DFT results

## Ag [Fm-3m], Cd on Ag's site at the coherent twin boundary on (111), relative to its site in the bulk
PBEsol on rescaled r²SCAN geometries (VASP) results
remark: not checked against measurements
E_site at d = 0.0 Å from the fault center (hexagonal layer): -0.016 eV
site energy at 2.4 Å from the fault center (cubic stacking): -0.007 eV